compound  functional  work of separation [J/m^2]  minimum interfacial distance [Å]  interface dipole barrier [eV]
trigonal BaMg2Sb2(10-11)/trigonal La2O2S(01-11)  r²SCAN+rVV10  0.707  1.97  0.488